DFT results

formula & symmetry & case & theory & surface energy [J/m2] \\
\hline
triclinic DyCuW$_{2}$O$_{8}$(001) & P$\bar{1}$ & terminated by a half-occupied layer of Cu over O & r2SCAN & 0.57 \\
trigonal BaScPd$_{2}$Ga$_{2}$(0001) & P$\bar{3}$m1 & terminated by a half-occupied layer of Ba over PdGa & r2SCAN & 0.80 \\
cubic Co$_{2}$VSi(111) & Fm$\bar{3}$m & terminated by a half-occupied layer of Si over Co & r2SCAN & 2.73 \\
hexagonal Mg$_{2}$AuAl(10$\bar{1}$1) & P6$_{3}$/mmc & terminated by Mg over MgAl & r2SCAN & 1.03 \\
tetragonal BaDy$_{2}$PdO$_{5}$(100) & P4/mbm & terminated by Dy over 2 O & r2SCAN & 1.68 \\
HoNiO3 & Pnma & (100) surface, ending in 2 O over Ho & r2SCAN & 1.58 \\
trigonal Sr$_{3}$Te$_{2}$Se(10$\bar{1}$1) & P$\bar{3}$m1 & terminated by a half-occupied layer of Sr over Te, Sr and Se & r2SCAN+rVV10 & 0.67 \\
hexagonal BaAu$_{2}$(10$\bar{1}$1) & P6/mmm & terminated by Au over Ba & r2SCAN & 0.52 \\
orthorhombic ZrTa$_{2}$C$_{3}$(001) & Immm & terminated by a half-occupied layer of ZrC over TaC & r2SCAN & 2.45 \\
orthorhombic ordered ScSe$_{0.25}$S$_{0.75}$(110) & Cmmm & terminated by a half-occupied layer of SeS over 2 Sc & r2SCAN & 1.19 \\
orthorhombic CaAg$_{2}$(001) & Imma & terminated by 2 Ag over Ca & r2SCAN & 0.91 \\
tetragonal LaInO(100) & P4/nmm & terminated by a half-occupied layer of LaInO over LaInO & r2SCAN & 0.71 \\
Rb2LiGaF6 & R-3m & (01-12) surface, ending in Rb over F & r2SCAN & 0.34 \\
monoclinic BaPt$_{2}$Sn$_{2}$(100) & P2$_{1}$/m & terminated by Sn over Pt & r2SCAN & 0.78 \\
tetragonal Ba$_{4}$HfAs$_{4}$(110) & P4$_{2}$/nmc & terminated by 2 Ba over 2 As & r2SCAN+rVV10 & 0.45 \\
NbIr & P4/mmm & (101) surface, ending in NbIr over NbIr & r2SCAN & 2.33 \\